Relaxed structures from a DFT study of interstitial H in amorphous In-Al oxide (In:Al = 2:1)

They can include metastable forms and reference structures, such as a clean host or a free molecule. Learned potentials proposed many of the starting structures, and made any amorphous part.

A periodic cell (Al20HIn40O90, charge -1), relaxed in r2SCAN:
151
Lattice="12.4319 0 0 0 12.4319 0 0 0 12.4319" pbc="T T T"
O 6.766 0.163 0.046
O 0.507 6.031 0.002
Al 5.987 1.823 0.22
O 7.468 7.154 0.16
In 10.219 10.037 0.212
O 7.013 3.245 0.258
In 9.538 6.638 0.422
In 6.496 5.284 0.486
In 10.928 0.76 0.608
O 4.032 7.487 0.659
In 4.59 9.483 0.676
O 1.438 10.44 0.718
In 9.135 3.393 0.769
Al 2.594 11.759 0.943
O 11.391 2.781 1.041
O 4.624 1.911 1.338
Al 7.285 8.769 1.277
O 9.03 8.693 1.403
O 9.364 11.855 1.424
Al 7.614 12.022 1.5
In 2.611 2.726 1.622
O 4.098 11.182 1.621
O 8.345 5.184 1.745
O 2.233 0.664 1.945
O 5.106 5.28 1.993
In 0.398 6.431 2.019
O 10.783 6.621 2.128
O 11.277 9.912 2.147
O 7.087 10.454 2.139
Al 0.595 9.911 2.159
Al 4.295 6.86 2.309
O 6.204 7.849 2.367
O 11.607 0.544 2.626
O 6.992 0.863 2.569
O 1.007 8.316 2.69
In 4.911 0.33 2.751
O 2.602 6.249 2.823
O 9.42 3.045 2.908
Al 0.885 0.528 3.148
O 1.057 2.336 3.206
O 0.344 4.778 3.212
In 10.147 8.224 3.208
O 1.2 11.148 3.201
In 11.524 3.059 3.344
O 3.169 3.775 3.377
In 10.308 11.503 3.386
Al 8.633 4.854 3.495
O 3.925 8.254 3.454
In 5.191 4.059 3.789
Al 2.239 7.804 3.893
Al 6.638 7.388 4.009
In 8.106 1.855 4.132
O 7.24 3.824 4.115
Al 1.891 5.03 4.066
O 8.299 6.724 4.071
O 9.198 9.784 4.247
O 5.307 11.313 4.285
O 4.56 1.556 4.366
In 7.293 10.671 4.366
O 5.624 6.1 4.62
O 8.689 12.33 4.556
O 9.911 4.833 4.791
In 2.542 2.24 4.893
O 1.161 0.605 4.968
O 1.512 6.585 4.999
O 11.018 7.933 5.131
O 6.412 8.783 5.108
In 4.298 9.597 5.141
O 11.498 11.176 5.114
O 2.204 9.065 5.157
O 10.977 2.167 5.281
In 1.46 10.949 5.252
O 1.955 4.102 5.612
O 4.887 3.792 5.937
In 4.988 0.187 6.045
In 9.467 6.629 5.957
In 10.222 9.829 6.163
O 3.397 11.329 6.204
In 11.761 0.5 6.29
O 8.247 2.02 6.329
In 9.742 3.488 6.405
In 6.248 5.247 6.422
In 0.281 7.328 6.494
O 6.823 11.219 6.589
O 3.306 1.628 6.746
O 8.78 8.453 6.99
Al 2.35 4.898 7.11
O 8.303 5.031 7.05
In 8.216 0.168 7.233
O 3.579 6.173 7.226
O 4.583 8.996 7.238
O 0.8 11.432 7.169
In 6.737 8.752 7.315
O 11.921 9.235 7.329
Al 4.492 2.86 7.389
O 10.904 6.493 7.48
O 5.642 1.438 7.631
O 10.087 11.67 7.56
O 0.882 5.554 7.743
O 0.359 1.525 7.836
Al 3.371 7.802 7.771
O 1.753 8.418 7.803
In 2.193 0.358 7.954
O 6.339 6.645 8.007
O 10.93 3.768 8.132
H 11.425 9.011 8.164
Al 1.019 10.003 8.203
O 3.171 3.812 8.273
O 5.778 3.925 8.484
Al 11.772 5.318 8.518
Al 11.81 2.437 8.918
O 2.51 10.802 9.038
In 7.722 5.114 9.146
In 4.604 5.579 9.184
In 10.096 7.928 9.305
In 6.412 2.089 9.422
O 6.535 9.412 9.392
In 4.4 9.916 9.395
O 7.949 0.524 9.5
O 3.996 7.692 9.46
O 10.657 1.283 9.606
O 2.936 1.421 9.604
O 0.021 10.433 9.622
O 8.217 3.161 9.742
In 10.665 11.47 9.743
O 0.256 3.486 10.029
O 11.64 6.259 9.976
O 8.575 6.774 10.013
O 5.155 11.78 10.036
Al 9.104 1.741 10.277
In 2.378 3.373 10.27
O 3.141 5.301 10.648
Al 3.977 0.512 10.677
O 6.126 5.729 10.74
In 6.842 7.764 10.686
In 7.08 11.24 10.766
O 9.06 10.591 10.881
O 1.161 8.262 11.038
O 5.135 1.85 11.068
In 1.542 10.395 11.055
Al 12.247 7.209 11.287
In 2.942 7.285 11.306
O 3.549 9.506 11.32
O 2.794 12.207 11.717
O 10.827 8.097 11.845
O 11.472 11.615 11.83
O 9.316 1.662 11.992
In 12.178 4.085 12.026
O 10.156 4.801 12.014
O 6.49 9.476 12.179
O 1.752 3.239 12.293

A periodic cell (Al20HIn40O90, charge -1), relaxed in HSE06:
151
Lattice="12.4319 0 0 0 12.4319 0 0 0 12.4319" pbc="T T T"
O 6.785 0.144 0.04
O 0.475 6.025 0.029
O 7.493 7.148 0.175
In 10.213 10.038 0.219
Al 6.003 1.801 0.253
O 7.001 3.248 0.291
In 6.511 5.289 0.496
In 9.554 6.641 0.474
In 10.916 0.756 0.603
In 4.583 9.5 0.635
O 4.005 7.517 0.659
O 1.417 10.43 0.697
In 9.133 3.4 0.785
Al 2.572 11.748 0.915
O 11.397 2.764 1.036
O 4.601 1.859 1.326
Al 7.285 8.784 1.296
O 9.03 8.709 1.417
O 9.374 11.858 1.419
Al 7.63 12.03 1.505
In 2.62 2.708 1.62
O 4.071 11.172 1.605
O 8.346 5.184 1.761
O 2.156 0.665 1.864
O 5.117 5.319 1.992
In 0.388 6.436 2.038
O 7.099 10.469 2.14
O 10.784 6.656 2.171
Al 0.597 9.911 2.154
O 11.278 9.92 2.158
Al 4.279 6.878 2.296
O 6.211 7.866 2.383
O 6.972 0.909 2.51
O 11.604 0.558 2.624
In 4.923 0.296 2.743
O 1.02 8.317 2.679
O 2.595 6.245 2.823
O 9.436 3.065 2.918
Al 0.884 0.528 3.127
O 1.087 2.335 3.208
O 0.342 4.767 3.203
In 10.138 8.257 3.23
O 1.199 11.15 3.195
In 11.546 3.035 3.323
O 3.191 3.773 3.366
In 10.318 11.513 3.386
Al 8.63 4.868 3.51
O 3.938 8.213 3.489
In 5.186 4.13 3.793
Al 2.238 7.799 3.897
Al 6.634 7.395 4.025
In 8.098 1.871 4.099
O 7.228 3.825 4.104
Al 1.886 5.025 4.057
O 8.296 6.737 4.08
O 5.313 11.278 4.243
O 9.198 9.81 4.27
O 4.516 1.486 4.362
In 7.297 10.69 4.38
O 8.676 12.359 4.436
O 5.662 6.091 4.67
O 9.884 4.852 4.816
O 1.181 0.604 4.946
In 2.559 2.239 4.889
O 1.483 6.586 4.988
O 11.004 7.957 5.144
O 6.417 8.787 5.133
O 2.215 9.071 5.142
In 4.318 9.584 5.137
O 11.47 11.213 5.134
In 1.522 10.967 5.238
O 11.041 2.206 5.284
O 1.978 4.103 5.601
O 4.899 3.757 5.931
In 5 0.185 6.034
In 9.466 6.644 5.961
In 10.215 9.843 6.184
O 3.442 11.3 6.172
In 11.811 0.525 6.255
O 8.307 2.016 6.296
In 9.777 3.493 6.399
In 6.298 5.159 6.424
In 0.271 7.337 6.488
O 6.813 11.377 6.51
O 3.285 1.609 6.753
O 8.748 8.45 6.959
Al 2.337 4.892 7.112
O 8.318 5.012 7.076
O 0.841 11.448 7.14
O 3.556 6.164 7.237
O 4.589 8.969 7.239
In 8.219 0.211 7.272
In 6.715 8.611 7.334
O 11.927 9.257 7.326
Al 4.466 2.848 7.392
O 10.912 6.502 7.458
O 10.038 11.642 7.587
O 5.619 1.45 7.65
O 0.868 5.549 7.733
Al 3.353 7.794 7.765
O 1.743 8.425 7.787
O 0.336 1.504 7.859
In 2.181 0.378 7.995
O 6.321 6.58 7.988
O 10.941 3.77 8.142
H 11.448 9.028 8.159
Al 1.032 10.023 8.182
O 3.15 3.799 8.272
O 5.762 3.929 8.493
Al 11.757 5.34 8.504
Al 11.793 2.428 8.939
O 2.533 10.801 9.015
In 7.718 5.114 9.159
In 4.601 5.582 9.174
In 10.094 7.974 9.339
In 6.391 2.103 9.43
O 3.978 7.681 9.448
O 6.525 9.364 9.381
In 4.408 9.899 9.373
O 7.928 0.544 9.501
O 10.627 1.276 9.604
O 2.955 1.427 9.63
O 0.054 10.488 9.606
In 10.656 11.448 9.741
O 8.192 3.167 9.76
O 11.64 6.244 9.981
O 8.557 6.792 9.967
O 5.165 11.747 10.044
O 0.254 3.424 10.077
Al 9.086 1.748 10.287
In 2.37 3.376 10.284
O 3.149 5.298 10.636
Al 3.997 0.493 10.683
O 6.123 5.747 10.749
In 6.863 7.761 10.715
In 7.081 11.241 10.773
O 9.044 10.599 10.888
O 1.159 8.236 11.042
In 1.56 10.362 11.034
O 5.163 1.816 11.085
Al 12.235 7.193 11.296
In 2.943 7.275 11.293
O 3.551 9.486 11.289
O 2.801 12.164 11.687
O 11.43 11.615 11.826
O 10.826 8.088 11.875
O 9.314 1.687 11.999
In 12.182 4.079 12.044
O 10.165 4.811 12.066
O 6.486 9.461 12.186
O 1.776 3.282 12.312

A periodic cell (Al20HIn40O90, charge -1), relaxed in r2SCAN:
151
Lattice="12.4319 0 0 0 12.4319 0 0 0 12.4319" pbc="T T T"
O 6.603 0.258 0.249
Al 5.889 1.918 0.236
O 7.561 7.133 0.154
O 6.961 3.301 0.284
In 10.202 9.992 0.27
In 6.491 5.337 0.485
In 9.598 6.637 0.461
In 10.772 0.77 0.664
O 4.02 7.463 0.686
O 1.307 10.544 0.672
In 9.095 3.424 0.761
In 4.575 9.469 0.751
Al 2.543 11.786 0.946
O 11.342 2.776 1.046
Al 7.268 8.753 1.325
O 4.579 1.994 1.408
O 9.016 8.71 1.455
O 9.275 11.88 1.535
In 2.546 2.755 1.646
Al 7.526 12.022 1.608
O 4.003 11.159 1.679
O 8.364 5.189 1.765
O 2.184 0.698 1.937
O 5.089 5.25 1.982
In 0.419 6.458 1.993
O 10.807 6.654 2.178
Al 0.585 9.945 2.156
O 11.264 9.93 2.181
O 7.034 10.42 2.203
Al 4.296 6.829 2.326
O 6.229 7.767 2.384
O 11.588 0.502 2.614
O 1.046 8.347 2.639
In 4.842 0.321 2.765
O 6.936 0.767 2.796
O 2.59 6.25 2.827
O 9.375 3.008 2.903
O 0.346 4.774 3.149
Al 0.857 0.524 3.164
O 1.002 2.331 3.249
In 10.155 8.256 3.249
O 1.223 11.153 3.21
In 11.484 3.095 3.367
O 3.12 3.783 3.398
In 10.285 11.506 3.45
Al 8.621 4.822 3.502
O 3.948 8.231 3.459
In 5.155 4.023 3.768
Al 2.241 7.81 3.881
Al 6.632 7.35 4.042
Al 1.855 5.042 4.07
O 8.3 6.691 4.103
In 8.104 1.848 4.196
O 7.218 3.834 4.162
O 9.197 9.776 4.337
O 5.255 11.281 4.319
O 4.473 1.528 4.379
In 7.284 10.702 4.436
O 5.614 6.06 4.629
O 9.951 4.788 4.745
O 8.738 12.336 4.687
In 2.493 2.246 4.934
O 1.131 0.583 4.997
O 1.453 6.608 4.973
O 6.455 8.753 5.141
O 2.233 9.072 5.135
O 11.537 11.125 5.116
O 11.043 7.929 5.164
In 4.303 9.583 5.158
O 10.971 2.148 5.286
In 1.449 10.93 5.282
O 1.897 4.121 5.622
O 4.834 3.746 5.92
In 9.488 6.589 5.912
In 4.959 0.191 6.064
In 10.331 9.805 6.236
In 11.755 0.484 6.301
O 3.347 11.358 6.296
O 8.215 2.088 6.353
In 9.773 3.485 6.413
In 6.304 5.102 6.37
In 0.256 7.316 6.534
O 6.802 11.289 6.572
O 3.248 1.623 6.78
O 8.343 5.026 7.021
Al 2.352 4.913 7.108
O 8.862 8.406 7.089
In 8.22 0.207 7.212
O 3.556 6.197 7.204
O 4.58 8.98 7.212
O 0.702 11.306 7.205
In 6.738 8.619 7.313
Al 4.45 2.841 7.4
O 10.89 6.334 7.446
O 10.15 11.793 7.52
O 5.598 1.438 7.663
Al 3.329 7.827 7.746
O 1.695 8.413 7.747
O 11.681 9.012 7.682
O 0.901 5.573 7.77
In 2.213 0.219 7.95
O 0.376 1.44 7.888
O 6.345 6.568 7.922
O 10.961 3.733 8.117
O 3.163 3.829 8.274
Al 0.826 9.883 8.267
O 5.776 3.933 8.442
Al 11.836 5.251 8.59
Al 11.881 2.458 8.917
In 10.249 7.885 8.889
O 2.519 10.71 9.031
In 7.773 5.214 9.126
In 4.642 5.615 9.136
O 6.567 9.343 9.323
O 8.041 0.656 9.42
In 6.451 2.149 9.402
O 3.964 7.702 9.423
In 4.469 9.921 9.39
O 2.885 1.402 9.606
H 8.72 9.9 9.606
In 10.786 11.614 9.622
O 10.743 1.386 9.723
O 8.241 3.28 9.771
O 8.665 6.942 9.839
O 9.664 9.776 9.798
O 0.061 10.5 9.754
O 0.258 3.682 9.948
O 11.633 6.46 9.875
O 5.169 11.798 10.046
Al 9.136 1.849 10.27
In 2.408 3.388 10.26
Al 3.986 0.533 10.657
O 3.238 5.281 10.666
O 6.198 5.795 10.693
In 6.942 7.817 10.71
In 7.106 11.375 10.937
O 5.121 1.898 11.046
O 1.216 8.251 11.036
In 1.686 10.364 11.036
In 3.001 7.271 11.298
Al 12.258 7.258 11.287
O 3.623 9.481 11.342
O 2.843 12.206 11.731
O 11.027 11.641 11.76
O 9.215 1.701 11.998
In 12.173 4.064 12.047
O 10.167 4.814 11.992
O 10.887 8.121 11.954
O 1.714 3.215 12.269
O 6.444 9.391 12.251
O 0.473 6.024 12.402

A periodic cell (Al20HIn40O90, charge -1), relaxed in HSE06:
151
Lattice="12.4319 0 0 0 12.4319 0 0 0 12.4319" pbc="T T T"
Al 5.896 1.901 0.245
O 7.586 7.115 0.166
O 6.623 0.255 0.254
O 6.951 3.3 0.321
In 10.217 9.988 0.281
In 6.511 5.335 0.498
In 9.611 6.636 0.495
In 10.763 0.767 0.657
O 3.97 7.504 0.695
In 4.559 9.492 0.702
O 1.311 10.519 0.656
In 9.1 3.425 0.772
Al 2.529 11.779 0.92
O 11.351 2.757 1.035
Al 7.265 8.766 1.349
O 4.562 1.937 1.391
O 9.015 8.727 1.459
O 9.287 11.888 1.536
In 2.562 2.734 1.642
Al 7.54 12.028 1.615
O 3.986 11.158 1.665
O 8.374 5.182 1.776
O 2.1 0.701 1.852
O 5.099 5.293 1.982
In 0.413 6.46 2.009
O 10.812 6.689 2.2
Al 0.596 9.942 2.153
O 11.272 9.937 2.186
O 7.05 10.434 2.214
Al 4.277 6.854 2.315
O 6.233 7.783 2.405
O 11.58 0.522 2.617
O 1.053 8.345 2.64
In 4.859 0.288 2.765
O 6.929 0.778 2.789
O 2.578 6.247 2.825
O 9.397 3.015 2.912
Al 0.853 0.525 3.144
O 0.336 4.766 3.148
O 1.032 2.331 3.248
O 1.225 11.16 3.197
In 10.146 8.279 3.259
In 11.505 3.061 3.353
O 3.143 3.781 3.383
In 10.296 11.515 3.45
Al 8.617 4.826 3.512
O 3.96 8.183 3.514
In 5.152 4.105 3.779
Al 2.239 7.805 3.892
O 7.208 3.825 4.133
Al 1.851 5.036 4.059
O 8.299 6.702 4.107
Al 6.629 7.357 4.061
In 8.106 1.855 4.173
O 5.258 11.243 4.303
O 4.412 1.45 4.377
O 9.201 9.793 4.351
In 7.289 10.718 4.447
O 8.748 12.354 4.63
O 5.656 6.051 4.684
O 9.925 4.802 4.766
In 2.496 2.241 4.93
O 1.129 0.583 4.978
O 1.436 6.606 4.969
O 2.235 9.089 5.118
O 11.531 11.137 5.122
O 11.03 7.935 5.17
O 6.471 8.756 5.172
In 4.307 9.575 5.169
O 11.018 2.173 5.298
In 1.478 10.95 5.269
O 1.92 4.122 5.609
O 4.85 3.714 5.912
In 9.478 6.595 5.91
In 4.958 0.192 6.058
In 10.337 9.807 6.234
In 11.772 0.488 6.292
O 8.253 2.099 6.318
O 3.365 11.353 6.29
In 9.798 3.494 6.407
In 6.332 5.035 6.392
In 0.246 7.319 6.526
O 6.802 11.415 6.516
O 3.218 1.62 6.784
O 8.351 5.016 7.042
Al 2.337 4.91 7.106
O 8.854 8.398 7.08
In 8.241 0.246 7.215
O 3.536 6.189 7.214
O 4.575 8.952 7.205
O 0.725 11.312 7.183
In 6.722 8.521 7.326
Al 4.42 2.834 7.401
O 10.883 6.346 7.438
O 10.15 11.812 7.517
O 5.566 1.448 7.671
Al 3.31 7.819 7.744
O 1.68 8.413 7.728
O 11.676 9.021 7.676
O 0.88 5.568 7.752
O 0.359 1.419 7.908
O 6.331 6.513 7.92
In 2.212 0.22 7.965
O 10.966 3.738 8.124
Al 0.829 9.894 8.247
O 3.138 3.824 8.274
O 5.749 3.933 8.45
Al 11.82 5.267 8.579
Al 11.877 2.458 8.927
In 10.236 7.889 8.869
O 2.533 10.702 9.014
In 7.762 5.225 9.141
In 4.631 5.618 9.136
O 6.525 9.262 9.3
O 8.04 0.719 9.374
In 6.436 2.16 9.393
O 3.936 7.688 9.415
In 4.475 9.909 9.378
O 2.899 1.401 9.62
In 10.795 11.627 9.622
O 10.728 1.391 9.724
H 8.768 9.918 9.731
O 0.087 10.547 9.729
O 8.213 3.308 9.798
O 8.648 6.957 9.813
O 9.724 9.775 9.775
O 11.619 6.468 9.869
O 0.259 3.655 9.975
O 5.184 11.77 10.054
Al 9.125 1.876 10.265
In 2.402 3.385 10.267
Al 4.005 0.512 10.652
O 3.235 5.28 10.66
O 6.193 5.811 10.703
In 6.954 7.817 10.738
In 7.147 11.384 10.942
O 5.147 1.872 11.046
O 1.205 8.235 11.035
In 1.691 10.345 11.016
In 2.991 7.265 11.289
Al 12.242 7.25 11.293
O 3.616 9.462 11.31
O 2.852 12.169 11.704
O 11.016 11.637 11.765
O 9.22 1.724 11.992
O 10.181 4.819 12.035
O 10.882 8.116 11.974
In 12.183 4.059 12.062
O 1.735 3.249 12.283
O 6.428 9.352 12.277
O 0.446 6.024 12.422
